Computed values

| compound | system | theory | shortest O–Rh bond length between adsorbate and surface [Å] | r(C–H) within the adsorbate [Å] | r(C–O) within the adsorbate [Å] |
|---|---|---|---|---|---|
| CH$_{3}$O adsorbed on the (111) surface of rhodium precovered with 1.3 hfac per nm² | 1.57 nm² cell, hfac: hexafluoroacetylacetonate | rev-vdW-DF2 | 2.12 | 1.10 | 1.44 |